First-principles data

When TlCs3Cl4 (space group P4/mmm) is calculated with r2SCAN+rVV10, the mean atomic volume is 32.3 Å^3/atom.
We ran r²SCAN on Al4Nb4Si2C9 (space group P-3m1) and found that its net spin moment is 0.00 Bohr magnetons per atom.